{"formula": "NbTiSr2O6", "sg": "P4/mmm", "case": "-2% biaxial strain in the (001) plane", "xc": "PET-OMat-S (machine-learned potential)", "total energy per atom referenced to zero strain [meV/atom]": 12.42, "mean in-plane stress σ∥ (positive = tensile) [GPa]": -8.033}
{"formula": "ordered ZnSe0.5S0.5", "sg": "P-4m2", "case": "+2% biaxial strain in the (001) plane", "xc": "GGA-PBE", "total energy per atom referenced to zero strain [meV/atom]": 3.864, "mean in-plane stress σ∥ (positive = tensile) [GPa]": 1.328}
{"formula": "InGaSSe", "case": "sheet, -1.5% biaxial strain in its plane", "xc": "GGA-PBEsol", "total energy per atom referenced to zero strain [meV/atom]": 4.138, "mean normal membrane stress (tension positive) [N/m]": -1.378}
{"formula": "CuInRb2Cl6", "sg": "Fm-3m", "case": "-1.2% biaxial strain in the (001) plane", "xc": "r²SCAN", "total energy per atom referenced to zero strain [meV/atom]": 0.933, "mean in-plane stress σ∥ (positive = tensile) [GPa]": -0.519}